At the ωB97M-V//ωB97X-D3(BJ) level, the gas-phase silylation Ni(CH2CHCH2)Cp + Si2H6 → Ni(SiH3)Cp + SiH3CH2CHCH2 (remark: not checked against measurements; the saddle lies below the separated products) shows an activation enthalpy at 298 K relative to the separated reactants on the singlet surface of 46.9 kJ mol⁻¹.